First-principles data

PBE+D3 predicts that trigonal BiCuO$_2$ (space group No. 156) (under 4 GPa) has a calculated smallest valence-to-conduction band gap at the same k-point of 0.947 eV.

HSEsol gives tetragonal Sc$_2$YN$_3$ (space group No. 139) ((001) in-plane biaxial strain of +1.6%) a calculated smallest valence-to-conduction band gap at the same k-point of 1.313 eV.

PBEsol predicts that cubic NiHfSi (space group No. 216) (-2.25% biaxial strain in (001), no Poisson relaxation) has a calculated smallest valence-to-conduction band gap at the same k-point of 1.012 eV.

GW (G0W0@PBE) gives zinc-blende ZnS (space group F-43m) (+0.75% uniaxial strain along [111]) a calculated smallest valence-to-conduction band gap at the same k-point of 3.295 eV. When unstrained ZnS (β, zincblende, F-43m) is measured, the band gap is 3.84 eV.